DFT (r2SCAN) gives AlBe2LiP2Se (space group P6_3) a net magnetic moment of 0.0 μB per atom.

r²SCAN+rVV10 gives Cr2PtRb2Se4 (space group Fmmm) a net magnetic moment of 0.0 μB per atom.

r²SCAN+U+rVV10 gives Fe2CuGeC2O4F12 (space group C2/c) a net magnetic moment of 0.4 μB per atom.

r²SCANh gives Sr3Zr2O7 (space group I4/mmm) a net magnetic moment of 0.0 μB per atom.

r²SCAN+U predicts that Cr5Sc5HgF30 (space group Amm2) has a net magnetic moment of 0.0 μB per atom.

DFT (r2SCAN) gives ordered Mn3Ge0.5Si0.5 (space group P4/mmm) a net magnetic moment of 0.3 μB per atom.

DFT-PBEsol predicts that La4CoFeTi2Ge2N6 (space group P-4m2) has a net magnetic moment of 0.0 μB per atom.

r²SCAN+rVV10 predicts that Cr3CdRbCs3Br12 (space group R-3) has a net magnetic moment of 0.6 μB per atom.

r²SCAN+rVV10 predicts that TiNiYS5 (space group P-1) has a net magnetic moment of 0.0 μB per atom.

r²SCAN+rVV10 gives ordered Ge0.4Si0.6Se (space group Immm) a net magnetic moment of 0.0 μB per atom.

r²SCAN+rVV10 predicts that Sn2SiTe6 (space group P-31m) has a net magnetic moment of 0.0 μB per atom.

r²SCAN+rVV10 predicts that MoGe3P5 (space group P6_3/mmc) has a net magnetic moment of 0.0 μB per atom.

r²SCAN+rVV10 gives Mn3S4 (space group C2/m) (remark: the magnetic order is undecided) a net magnetic moment of 0.0 μB per atom.

DFT (r2SCAN) predicts that Rh2Nb2B3 (space group Pmm2) has a net magnetic moment of 0.0 μB per atom.

r²SCAN+rVV10 predicts that ZnHgMg2Te4 (space group I-4) has a net magnetic moment of 0.0 μB per atom.

r²SCAN+rVV10 gives CoKAs (space group P4/nmm) a net magnetic moment of 0.0 μB per atom.